Calculations on Tl2PdCl6 (Fm-3m) with PBEsol yield a me* of 0.56 m_e.
With r2SCAN, we obtain for SnAg2BeTe2Se2 (C2) (remark: doubtful) a me* of 0.11 m_e.
With LDA, we obtain for PoGa2Se4 (I4/m) a me* of 0.20 m_e.
Calculations on BeZn5SSe5 (Pm) with LDA yield a me* of 0.12 m_e.
With r2SCAN, we obtain for Zn2MgHgSeTe3 (Pm) a me* of 0.12 m_e.
With r2SCAN-L, we obtain for V2Mg2O7 (C2/m) (remark: doubtful) a me* of 2.35 m_e.
Calculations on TePBr (P3m1) with r2SCAN+D3(BJ) yield a me* of 0.27 m_e.
Calculations on In2Ag2Te3Se (C2) with HISS+SOC yield a me* of 0.10 m_e.
Calculations on CdZn3C4N8 (R-3m) with PBEsol yield a me* of 0.68 m_e.
With mTASK, we obtain for Y2SrO4 (Fd-3m) a me* of 0.77 m_e.
Calculations on Ti4CdZnO10 (Amm2) with GFN1-xTB (tight binding) yield a me* of 1.00 m_e.
Calculations on MgCd4SeTe4 (I-4m2) with PBEsol yield a me* of 0.08 m_e.
Calculations on Na2MnGeS4 (I-4) with PBEsol yield a me* of 1.82 m_e.
With HSE06, we obtain for Ba2GaO3Br (P4/nmm) a me* of 0.37 m_e.
With AM05, we obtain for ZnCdBe2O4 (P3m1) a me* of 0.31 m_e.
With PBEsol, we obtain for SnGaAgO4 (I-4) a me* of 0.27 m_e.
Calculations on TlCsO2 (R3m) with r2SCAN yield a me* of 0.33 m_e.
Calculations on Al2GaScN4 (P-42m) with PBEsol yield a me* of 0.31 m_e.
Calculations on GaTlCdSe2Te2 (C2) with PBEsol (remark: doubtful) yield a me* of 0.07 m_e.
With PBEsol, we obtain for ScK2SbTe4 (P2/m) a me* of 0.20 m_e.
Calculations on Mg3Cd2S3Se2 (Imm2) with HSEsol yield a me* of 0.20 m_e.
With PBEsol, we obtain for TiSi2C3 (Pmm2) (remark: doubtful) a me* of 0.57 m_e.
Calculations on CdB2GeO6 (R-3) with r2SCAN+rVV10 yield a me* of 0.48 m_e.
Calculations on Al3PAsSb (C222) with PBEsol yield a me* of 0.20 m_e.